Calculated properties

[PBEsol] Rh (Fm3̄m), ledge along [11̄2] on the (110)-oriented surface, single-layer height, without reconstruction (remark: the same calculation in r2SCAN+rVV10 missed its lab check; not converged with the slab's thickness or the k-mesh): isolated-ledge energy per unit length extrapolated from vicinal surfaces with 4.4–13.1 Å wide terraces = 61.0 meV/Å